magnesium metasilicate (R32)
functional: PBE
low-frequency dielectric constant: 11
experiment: MgSiO3 (phase not stated): static permittivity 6 (ceramic, at 1 MHz)

ordered CsAuI₁.₅Cl₁.₅ (Fmm2), ε_[001] = +1.2%, uniaxial
functional: HSE06@PBE
calculated VBM–CBM gap: 1.0 eV